First-principles data

## the aqueous equilibrium [Hf(H2O)8]⁴⁺ + F⁻ ⇌ [HfF(H2O)7]³⁺ + H2O
ωB97M-V/C-PCM//B3LYP-D4 with no outer waters results
remark: the same calculation in ωB97M-V/SMD missed its lab check
decadic logarithm of the complexation constant at 25 °C: 35.3

## aqueous-phase ligand exchange [Ni(C6H4O2)(H2O)4] + C6H4O2²⁻ → [Ni(C6H4O2)2(H2O)2]²⁻ + 2 H2O, ligand, in any protonation state: catecholate
ωB97M-V/C-PCM//B3LYP-D4 with no outer waters results
remark: the same calculation in ωB97M-V/SMD missed its lab check; a structure keeps a stray imaginary mode
decadic logarithm of the complexation constant at 25 °C: 21.5